Bi3PS3 [P2_1/m, #11] was studied in PET-OMat-S (machine-learned potential), where its polycrystalline shear modulus in the Voigt-Reuss-Hill approximation equals 14.46 GPa, its E_VRH equals 36.18 GPa, its ν (Hill average) equals 0.251, its isotropic aggregate VP equals 2.599 km s⁻¹, its transverse elastic wave velocity in the polycrystal equals 1.499 km s⁻¹ and its elastic Debye temperature θD equals 163.6 K.
Within r2SCAN+rVV10, AlNTi [I-4m2, #119] is found to have an average DOS within approximately ±0.4 eV of the Fermi level of 0.539 states/eV per atom.
Within optB88-vdW, the (11-20) face of CsLaSTe [R3m, #160] (11.2 Å film) (remark: doubtful: it includes the strain energy of another functional's geometry) is found to have a surface energy of 0.58 J/m^2.
A rhodium substitutional on magnesium (Rh_Mg) in magnesium acetylide [P4_2/mnm, #136] (1 in 16) was studied in WC, where its total spin moment ms of the cell equals 1 μB and its maximum atom-resolved spin moment equals 0.739 μB.